| Formula | Space group | Theory | Lowest E$_f$ (antisite pair) [eV] |
|---|---|---|---|
| Cs2Cd6As5 | I4/mmm | r2SCAN meta-GGA | 0.01 |